Crystal, Space group, Case, Theory, Remark, Result
surface step Al(CH3)3* + ZrCl4* → Al(CH3)3Cl* + ZrCl3* at the Al-terminated (110) facet of D0_23-type ZrAl3, -, -, harmonic transition-state theory on optB88-vdW//rev-vdW-DF2, the same calculation in rev-vdW-DF2 missed its lab check on barriers, "200 °C forward rate constant per site at unit coverages, log10(k/s⁻¹) -2.5; 300 °C forward rate constant per site at unit coverages, log10(k/s⁻¹) 0.4; 400 °C forward rate constant per site at unit coverages, log10(k/s⁻¹) 2.4; common logarithm of the rate constant of the back reaction in s⁻¹ per site, at 300 °C and unit coverages 7.6"
diamond-cubic Ge, -, "nitrogen-silicon pair (NGe–SiGe), most stable geometry for each charge state", DD-r²SCAN, -, "charge-state transition level (0/-1) referenced to the VBM 0.24 eV; shift per unit pressure of the (0/-1) defect level measured from the valence band edge, E_T − E_V -9 meV/GPa; rate of change with pressure of E_C − E_T for the (0/-1) level 57 meV/GPa"
reaction Ir(C2H4)2(Cp)* → Ir(C2H4)(Cp)* + C2H4* on Ir(211) precovered with 1.6 (Cp) per nm², -, lateral cell area: 1.82 nm², optB88-vdW//rev-vdW-DF2, the same calculation in rev-vdW-DF2 missed its lab check on clean surfaces' barriers; the clean surface was searched harder than the layer; the clean surface's value is doubtful, "transition-state destabilisation relative to the clean surface, both energies referenced to the gas (positive = less stable) 2.16 eV"
monoclinic HfO2, "P21/c, no. 14", "silicon-silicon pair (SiHf–SiHf), total magnetization (μB): 0 for q = -2, 1 for q = -3, metastable minimum for q = -2", HISS, a lower electronic state was found; one charge is never the lowest (negative U); the pair isn't bound at some charges; such values missed their lab check, "lattice relaxation energy in charge state -2, starting from the relaxed structure of charge state -3 2.56 eV"
MoC, "P-6m2, no. 187", "decohesion between adjacent (10-10) planes, WC-type lattice, fracture surfaces ending in C and Mo respectively, their top layers 1.68 Å apart in the bulk", DFT (r2SCAN), -, cleavage stress σ at an opening of 1.05 Å (unrelaxed) 42.6 GPa; cleavage stress σ at an opening of 1.4 Å (unrelaxed) 27.6 GPa; cleavage stress σ at an opening of 1.9 Å (unrelaxed) 12.3 GPa; cleavage stress σ at an opening of 2.6 Å (unrelaxed) 2.58 GPa; cleavage stress σ at an opening of 3.6 Å (unrelaxed) 0.53 GPa
H at an interstitial site near the interface between (1-100)-oriented 4H-SiC and its SiO2 overlayer, -, "within amorphous SiO2, 5.6 Å off interface 2, attached to 1 O in charge state q = +1, to 1 O in charge state q = -1", TASK, "one site in one model; one charge is only metastable; includes a wider rearrangement of the stack; its rebonding leaves an atom further out short of a bond; involves a charge that breaks a bond of the interface's own; the H stays a proton, with its electrons on the stack's own atoms; not converged with the cell's size; its depth differs with its charge; the same calculation in HSE06 missed its lab check", Fermi level above the 4H-SiC VBM at which charge states 0 and -1 have equal formation energy -1.04 eV
diamond cubic Si, "Fd-3m, no. 227", "boron-sulfur pair (BSi–SSi), total spin moment of 0 μB in the +1 charge state and 1 μB in the 0 charge state", HISS, such values missed their lab check, "vertical luminescence energy for conduction-band electron capture, initial defect charge +1 0.25 eV; vertical photoionisation energy for electron release from charge state 0 0.38 eV; vertical PL energy, valence band hole captured by the defect at q = 0 1.04 eV; E_abs for hole photoemission to the valence band from q = +1 (vertical) 1.17 eV"
clean Ru(0001), -, "Br atom (bonded to Si, and to Ru of the surface; one of 3 alike) of intact adsorbed SiBr4, at a coverage of 0.99/nm²", r²SCAN ΔSCF on r²SCAN+rVV10 geometries, "its lab check passed, but had no case like this; at best metastable, as a reacted form is lower", "Br 3d5/2 binding energy (referenced to the Fermi level, calibrated to one measured line) 70.18 eV"